## CaZnSnAs2 (Cmc21)
r2SCAN meta-GGA results
C11: 110 GPa
C12: 28.5 GPa
C13: 19.9 GPa
C22: 66.7 GPa
C23: 33.5 GPa
C33: 81.1 GPa

## tetragonal Mo2Ru5AlB2 (P4/mbm)
r2SCAN meta-GGA results
molybdenum 4d occupation number per atom: 4.9
normalized first moment of the occupied Mo 4d projected density of states about EF: -2.98 eV
ruthenium 4d occupation number per atom: 7.3
normalized first moment of the occupied Ru 4d projected density of states about EF: -3.23 eV
aluminum 3p occupation number per atom: 2.1
normalized first moment of the occupied Al 3p projected density of states about EF: -3.77 eV

## tetragonal VW2Mo (P4/mmm)
r2SCAN meta-GGA results
formation energy per atom: -0.1 eV per atom

## tetragonal MgRh2Ga (P4/mmm)
r2SCAN meta-GGA results
lightness in the CIE L*a*b* color space: 77
CIELAB red-green coordinate a*: 0.00
b*: 0.00
chroma in the CIE L*a*b* colour space: 0.00

## orthorhombic CaYAuSi3 (Fmmm)
r2SCAN meta-GGA results
Ca-3d N(EF) per eV per Ca atom: 0.36
Y-4d N(EF) per eV per Y atom: 0.99
Au-5d N(EF) per eV per Au atom: 0.092
Si-3p N(EF) per eV per Si atom: 0.17

## monoclinic Li3MnSiO4(CO3) (P2_1/m)
r2SCAN+U results
CBM effective mass: 7.20 m0

## orthorhombic AuSiTe (Pnma)
r2SCAN+rVV10 results
small-sphere absorption in water over the 400–700 nm range: 19 μm²/μm³
small-sphere absorption in water over the 700–1350 nm range: 6.9 μm²/μm³

## monoclinic LaY4Sc (C2/m)
r2SCAN meta-GGA results
scandium 3d occupation number per atom: 1.6
normalized first moment of the occupied Sc 3d projected density of states about EF: -0.77 eV

## tetragonal LaRh2GaGe (I4mm)
r2SCAN meta-GGA results
ε′(633 nm): 0.73
imaginary relative permittivity (2nk) at 633 nm: 15

## trigonal ordered Cs1.5Rb0.5RuO4 (P-3m1)
r2SCAN meta-GGA results
net spin moment: 0.0 μB/atom

## tetragonal HfTiMnIn (P4mm)
r2SCAN meta-GGA results
principal EFG component Vzz at the In site: -6.10 ×10²¹ V/m²
In quadrupolar asymmetry parameter ηQ: 0.00
modulus of the indium nuclear quadrupole coupling e²Qq/h: 114 MHz
highest pure quadrupole resonance frequency of indium: 19.0 MHz

## tetragonal Ti10RhSb5 (I422)
r2SCAN meta-GGA results
mean net atomic charge of Ti from Bader analysis: 1.01 e
mean net atomic charge of Rh from Bader analysis: -1.91 e
mean net atomic charge of Sb from Bader analysis: -1.63 e

## orthorhombic Pr2Co2SiC (Immm)
r2SCAN meta-GGA results
small-sphere absorption in water over the 400–700 nm range: 20 μm²/μm³
small-sphere absorption in water over the 700–1350 nm range: 4.8 μm²/μm³

## monoclinic Ge2Ta2O8(SO4) (Cc)
r2SCAN meta-GGA results
m*_DOS (electrons): 11 m0
effective density of states in the conduction band at 300 K: 8.7e+20 cm^-3
energy difference between the first and second conduction bands: 0.00 eV
hole effective mass mh*: 7.1 m0
m*_DOS,h: 8.3 m0
effective density of states in the valence band at 300 K: 6e+20 cm^-3

## monoclinic Ag3AuCl8 (C2/m)
r2SCAN+rVV10 results
calculated band gap Eg: 0.0 eV

## tetragonal Sc5MgAl4 (P4/mmm)
r2SCAN meta-GGA results
width of the energy range where the principal components of Re ε differ in sign: 0.00 eV
mean interband ε″ (800–2500 nm): 25